DFT results

Within r2SCAN meta-GGA, LiAgIn2S4 in I-42m, No. 121 is found to have a volume per atom of 23.6 Å3/atom.
Within r2SCAN meta-GGA, IrAgGa4 in Cmmm, No. 65 is found to have an Ir 5d partial density of states at the Fermi level per eV per Ir atom of 0.22, an Ag 4d partial density of states at the Fermi level per eV per Ag atom of 0.045, a Ga 4s partial density of states at the Fermi level per eV per Ga atom of 0.037 and a Ga 4p partial density of states at the Fermi level per eV per Ga atom of 0.23.
Rb3Sr2NpO6 in C2/m, No. 12 was studied in r2SCAN+U, where its nearest-neighbour Np–O distance equals 2.18 Å, its nearest-neighbour Sr–O distance equals 2.54 Å and its nearest-neighbour Rb–O distance equals 2.85 Å.
Within r2SCAN meta-GGA, Ca2Ag6Ga3 in P-62m, No. 189 is found to have an unscreened Drude plasma energy of 4.59 eV, a minimum unscreened ħω_p over polarizations of 4.36 eV, an energy of the lowest plasmon mode of 8.30 eV, a plasmonic FOM (−Re ε/Im ε) at 633 nm of 1.1, an absorptance averaged over the solar spectrum in the opaque limit of 28 % and a VLT (10 nm film) of 29 %.
Within r2SCAN meta-GGA, InRhIrO6 in P-31c, No. 163 is found to have a magnetic moment on the rhodium atom of 0.42 μB, a magnetic moment on the iridium atom of 0.87 μB and a magnetic moment on the oxygen atom of 0.20 μB.
Within r2SCAN meta-GGA, CaZn7Al5 in Imm2, No. 44 is found to have a mean Bader charge on calcium atoms of 1.34 e, a mean Bader charge on zinc atoms of -0.57 e and a mean Bader charge on aluminum atoms of 0.53 e.
Within r2SCAN meta-GGA, CaRhAl4Si2 in P4/mmm, No. 123 is found to have a plasma energy of 3.54 eV, an rms Fermi velocity ⟨v_F²⟩^(1/2) of 7.22 ×10⁵ m/s, a λ × ρ0 of 30.4 ×10⁻¹⁶ Ω m², a minimum plasma frequency of 2.59 eV, a highest plasma frequency ωp in any direction of 3.93 eV and a ρ0λ along the best axis of 25.1 ×10⁻¹⁶ Ω m².
Within r2SCAN+rVV10, Cs2TaBr2Cl4 in I4/mmm, No. 139 is found to have a nearest-neighbour Ta–Cl distance of 2.41 Å, a nearest-neighbour Ta–Br distance of 2.59 Å and a nearest-neighbour Cs–Cl distance of 3.68 Å.